{"compound": "Zr2Pt2AlSb", "space_group": "I-42d", "system": "electrons", "method": "r2SCAN + SOC", "remark": "The undoped crystal's own electrons and holes change the coefficient by 10 μV/K or more up to 10¹⁸ per cm³ at 900 K, and the second set's often at heavier doping and lower temperature too. Those values hang on the gap, and on giving electrons and holes the same relaxation time. HSE06 gives these bands a gap of 1.33 eV", "thermopower S with 1e+18 carriers/cm³ at 600 K [μV/K]": -687, "thermopower S with 1e+19 carriers/cm³ at 600 K [μV/K]": -489, "thermopower S with 1e+20 carriers/cm³ at 600 K [μV/K]": -295, "thermopower S with 1e+21 carriers/cm³ at 600 K [μV/K]": -122}